Computed values

Compound	Space group	Functional	Remark	Bulk modulus [GPa]	experiment
rhombohedral SnSi11	R3, no. 146	GFN1-xTB (tight binding)	-	83	-
orthorhombic Co3Pd3In2Bi2	Pmm2, no. 25	PET-OMat-S (machine-learned potential)	-	97	-
orthorhombic Hg4STe2Se	Pmm2, no. 25	Stillinger-Weber (force field)	-	49	-
cubic dicopper oxide (Cu2O)	Pn-3m, no. 224	DFT (LDA)	-	149	bulk modulus = 111.96 GPa (298 K, adiabatic)
tetragonal CaOsO2S	P4/mmm, no. 123	MACE-MPA-0 (machine-learned potential)	doubtful: it relaxed to a cell whose proportions differ from the given one's by over 8%	147	-
rhombohedral ordered Mg0.5Zn0.5Te	R3m, no. 160	MACE-MPA-0 (machine-learned potential)	-	40	-
orthorhombic ordered Sn0.25Si0.75C	Amm2, no. 38	SevenNet-l3i5 (machine-learned potential)	-	190	-
monoclinic In5BN6	Cm, no. 8	DFT-PBE	-	139	-
RuWN2	R-3m	PET-OMAD-S (machine-learned potential)	-	340	-
trigonal FeIrNi2	P-3m1, no. 164	PET-OMat-S (machine-learned potential)	-	214	-
orthorhombic InBiF4	Cmmm, no. 65	SevenNet-l3i5 (machine-learned potential)	-	13	-
P2Se	I41/amd	PET-OMAD-S (machine-learned potential)	-	88	-
monoclinic Ta6CP5	P2/m, no. 10	SevenNet-l3i5 (machine-learned potential)	-	161	-
trigonal InAl2As3	P3m1, no. 156	SevenNet-l3i5 (machine-learned potential)	-	59	-
wurtzite aluminum monophosphide	-	PET-OMAD-S+D3(BJ) (machine-learned potential)	-	86	AlP (F-43m): bulk modulus = 95 GPa
CoCl2	P-3m1	rev-vdW-DF2	-	27	CoCl2 (R-3m): bulk modulus = 22.9 GPa
monoclinic Cs2AuCuO2	C2/m, no. 12	PBE+U+D4	-	19	-
rhombohedral Cu3NiAl4	R3, no. 146	PET-OMat-S (machine-learned potential)	-	124	-
Hg3SSeTe	P3m1	MACE-MPA-0 (machine-learned potential)	-	39	-
monoclinic TaCr5N6	Cm, no. 8	PET-OMat-S (machine-learned potential)	-	336	-
tetragonal Hf2TiSiO8	I-4m2, no. 119	DFT-PBEsol	-	217	-
rhombohedral ordered AlP0.5As0.5	R3m, no. 160	GFN1-xTB (tight binding)	-	69	-
orthorhombic PtSi	Pnma	MACE-MPA-0 (machine-learned potential)	-	193	-
SnGe	F-43m	DFT-PBEsol	-	53	-